Calculated properties

alpha-Al2O3 (R-3c), Ta on Al's site, charge -1, spin 3/2, about C3 symmetry, nucleus: O with 3 Al at 1.81 to 1.99 Å and 1 Ta at 2.16 Å, 2.16 Å from the atom with the most spin, mean of 3 alike
functional: HSE06 hybrid DFT
isotropic ¹⁷O hyperfine coupling a: -1.54 MHz
axial ¹⁷O hyperfine coupling b (A∥ = a + 2b): 1.51 MHz
quadrupole coupling eQVzz/h of ¹⁷O: 2.46 MHz
field-gradient asymmetry η: 0.64
net spin on the atom (in its Voronoi cell): 0.092 electrons
net p spin on the atom (in its PAW sphere): 0.016 electrons

monoclinic HfO2 (No. 14), (O_i–Nb_Hf) defect complex, charge 0, spin 1/2, about C1 symmetry, nucleus: O with 1 O at 2.03 Å and 3 Hf at 2.08 to 2.20 Å, 2.03 Å from the atom with the most spin
functional: r²SCAN on HSE06 geometries
remark: this charge is never the stable one; in a test radical the isotropic part was over 25% off the all-electron value
isotropic ¹⁷O hyperfine coupling a: -69.4 MHz
axial ¹⁷O hyperfine coupling b (A∥ = a + 2b): -65.0 MHz

monoclinic ZrO2, (F_O–Al_Zr) defect complex, charge +1, spin 1/2, on the O site with 3 Zr at a mean 2.09 Å, about C1 symmetry, nucleus: O with 4 Zr at 2.15 to 2.32 Å, 2.55 Å from the atom with the most spin
functional: HSE06 hybrid DFT
remark: a lower, rearranged state exists
isotropic ¹⁷O hyperfine coupling a: -5.50 MHz
axial ¹⁷O hyperfine coupling b (A∥ = a + 2b): -3.79 MHz
quadrupole coupling eQVzz/h of ¹⁷O: -0.85 MHz
field-gradient asymmetry η: 0.66
net spin on the atom (in its Voronoi cell): 0.019 electrons
net s spin on the atom (in its PAW sphere): 0.001 electrons